LuGaO3 (space group P63/mmc) by HSE → calculated band gap 4.44 eV
titanium tin sulfide (TiSnS₄), atomically thin sheet, same cell size and shape as ZrSnS₄ by GGA-PBE → calculated band gap 0.28 eV
orthorhombic TiNiSi (space group Pnma), +3% uniaxial strain along [010], other dimensions held by BLYP → calculated band gap 0.00 eV
MgO (magnesium oxide), (001) plane strained biaxially by +2.4% by GLLB-SC → calculated band gap 7.86 eV; vs measured: unstrained MgO (magnesia, Fm-3m): band gap = 7.8 eV